Within r2SCAN+rVV10, monoclinic Hf0.5Zr0.5O2, space group P21/c, doped with strontium (9.38% of cation sites) and containing 4.69% compensating oxygen vacancies (stress-free, one quasi-random Zr15Hf14Sr3O61 cell) (remark: not checked against measurements) is found to have an ε_∞ (mean) of 4.58.

Within r2SCAN+rVV10, monoclinic (P21/c) HfO2 with Al on 6.25% of the cation sites and compensating vacancies on 1.56% of the O sites (stress-free, one quasi-random Hf30Al2O63 cell) (remark: not checked against measurements) is found to have an ε_∞ (mean) of 4.47.

Within LDA, charge-compensated Gd-doped tetragonal ZrO2 (P42/nmc) with Gd on 12.5% of cation sites and vacancies on 3.12% of O sites (clamped to the polar phase's (001) plane at 0% biaxial strain, in its own lowest orientation, one quasi-random Zr28Gd4O62 cell) (remark: not checked against measurements) is found to have an ε_∞ (mean) of 5.40.

Within HSE, the polar Pca2₁ phase of ZrO2 with 12.5 cat.% Y and F on 6.25% of anion sites (stress-free, one quasi-random Zr28Y4O60F4 cell) (remark: not checked against measurements) is found to have an ε_∞ (mean) of 4.45.